Nb7Ti2 [C2/m, No. 12], P = 2 GPa | DFT-LDA | density of electronic states g(E) within roughly 0.2 eV on either side of the Fermi level: 1.562 states/eV per atom
GeP4Pd2Si5 [P1, No. 1] | hybrid DFT (HSE06) | longest Si bond length in the first coordination shell: 2.457 Å
CrFrS2 [R-3m, No. 166] | DFT (r2SCAN) | Debye temperature ΘD from the average sound velocity: 283.9 K
LiHfRhSn [F-43m] | hybrid DFT (HSE06) | formation energy from the elements: -0.90 eV per atom
Al6SSe5 [P3m1, No. 156] | DD-PBE0 | theoretical minimum direct energy gap: 3.213 eV
MgSe2Zn [P-6m2, No. 187], [0001] axis strained uniaxially by +2% | DFT (PBEsol) | mean transverse strain ε_trans: -0.432 %
F6InZn [R-3, No. 148] | PET-OMAD-S (machine-learned potential) | V/N: 13.7 Å³/atom
D019 Fe3Ga [P63/mmc, No. 194], [0001] axis strained uniaxially by +1% | DFT-LDA | theoretical E_gap: 0.00 eV
AlIrZr [P-62m, No. 189] | hybrid DFT (HSE06) | formation energy from the elements: -1.07 eV per atom
CuHfLiS4Zn [P222, No. 16] | DFT (PBEsol) | electron effective mass m*: 0.50 m_0
Li3PSSe3 [Cm] | DFT (PBEsol) | density ρ: 3.087 g/cm^3 | average nearest-neighbor distance ⟨dNN⟩: 2.256 Å | lattice parameter a: 8.245 Å | cell length b: 8.295 Å | lattice parameter c: 6.465 Å | β (conventional cell): 128.7 degrees
AgCd2AlSe4 [I-42m] | PET-MAD-S 1.6+D3(BJ) (machine-learned potential) | G_Hill: 16.06 GPa | Young's modulus E in the Hill approximation: 43.84 GPa | C11: 68.49 GPa | C12: 47.65 GPa | C13: 47.86 GPa | C33: 63.06 GPa
TaRu3 [Pm-3m], on the lattice of VRu3 | HISS | bulk elastic modulus: 470 GPa
AlCoNa2O4 [P2/m, No. 10] | DFT (PBEsol) | electron effective mass m*: 0.99 m_0
RbCrSe2O8 [P-3], spins 120° spiral | DFT (PBEsol) | highest spin magnetic moment among all atomic sites: 2.692 μ_B | energy relative to the ferromagnetically initialized state: -5.549 meV per Cr atom
AgCu4Pt3 [Pmm2, No. 25] | DFT (PBEsol) | V/N: 13.5 Å³/atom
In2AlPAs2 [P-3m1] | revTPSS (remark: doubtful: it includes the strain energy of another functional's geometry) | formation energy from the elements: -0.11 eV per atom
HfWSi2C4 [P3m1], P3m1 order with 20% unlike pairs | DFT (r2SCAN) | V/N: 12.3 Å³/atom
Ni4Ti5W [P4/mmm, No. 123] | DFT (PBEsol) | formation energy from the elements: -0.30 eV per atom
Mg3S2Te [P63mc, No. 186] | DFT (r2SCAN) | C13: 35.23 GPa | C33: 75.85 GPa | C44: 15.51 GPa | ν_VRH: 0.342 | polycrystalline P-wave velocity: 5.099 km/s | speed of sound (shear waves, polycrystal): 2.499 km/s
IrTa4 [I4/m, No. 87] | AM05 | theoretical E_gap: 0.00 eV
AlCd7 [Fm-3m, No. 225] | PET-OMat-S (machine-learned potential) | frequency of the lowest Γ-point optical mode (negative values denote imaginary frequencies): 31.02 cm⁻¹
In3LaMgPt [Pmma, No. 51], -4.5% (001) biaxial strain | DFT (PBEsol) | density of electronic states g(E) within roughly 0.4 eV on either side of the Fermi level: 0.356 states/eV per atom | strain energy per atom: 50.90 meV per atom | mean in-plane normal stress in the tension-positive convention: -8.053 GPa
CCu3S4 [I-42m, No. 121], [001] axis strained uniaxially by +0.5% | r2SCAN+D3(BJ)-ATM | V/N: 15.2 Å³/atom